Simulation summary

Task: estimate the r²SCAN+rVV10//rev-vdW-DF2 result for Zr(CH<sub>3</sub>)<sub>2</sub>* + H* ⟶ Zr(CH<sub>3</sub>)* + CH<sub>4</sub>* on the Al-terminated (110) slab of ZrAl<sub>3</sub> in the D0₂₃ structure (remark: this method puts whole depositions too far uphill).
Answer: reaction energy relative to isolated adsorbed species, without coadsorbate interactions 0.48 eV

Task: estimate the rev-vdW-DF2 on r²SCAN+rVV10 geometries result for the reaction La-O + CH3OH → La-OCH3 + H-O of one molecule with one La-O bond in La<sub>2</sub>O<sub>3</sub> glass (at one 2.37 Å bond picked for a low transition state, with the attacked La bonded to 5 O, and the leaving O to 4 La at angles of 103°, 112° and 139° to the bond) (remark: the same calculation in r2SCAN+rVV10 missed its lab check on reaction energies; a learned potential made the glass; other bonds change too; the search is unsure in glasses with a metal; the molecule falls apart with no barrier; the attacked bond doesn't fully break).
Answer: ΔE<sub>r</sub> with respect to the isolated gas molecule and the empty glass host (exothermic if < 0) -0.56 eV